Computed values

r2SCAN+rVV10 predicts that LiTl2NpSe4 in P2/m, monoclinic has a formation energy of -1.00 eV per atom. r2SCAN predicts that ZnIn3Sn in P21/c has a formation energy of 0.06 eV per atom.